Computed values

[PET-OMAD-S+D3(BJ) (machine-learned potential)] rhombohedral AlSc₂Y₂N₅ (R3m, no. 160), +2% axial strain in the [11̄00] direction: lowest zone-center optical phonon frequency (negative if imaginary) = 105.8 cm^-1